Computed values

Task: estimate the rev-vdW-DF2 result for triclinic MgGa₂Te₃Se (P1) (remark: doubtful: it includes the strain energy of another functional's geometry).
Answer: E_mix (ref. MgGa₂Te₄ and MgGa₂Se₄, both I-4) 7.827 meV atom⁻¹